DFT results

Crystal & Case & Theory & Remark & ²H QCC (C_Q) [MHz] & Electric field gradient asymmetry parameter \\
\hline
amorphous In-Ga-Zn oxide (In:Ga:Zn = 5:1:6) & H atom (neighbours Zn at 1.63 Å (which has 3 O), Zn at 1.86 Å (5 O), In at 2.01 Å (5 O), Zn at 2.16 Å (4 O); nearest O at 2.38 and 2.41 Å) at interstitial H (charge -1; as H on metal; nearest metals Zn at 1.6 Å, Zn at 1.9 Å, In at 2.0 Å, Zn at 2.2 Å and In at 3.4 Å) & r2SCAN meta-GGA & such values missed their lab check, which had only other elements; a learned potential made the glass; usually not the lowest form at this charge & 0.038 & 0.54 \\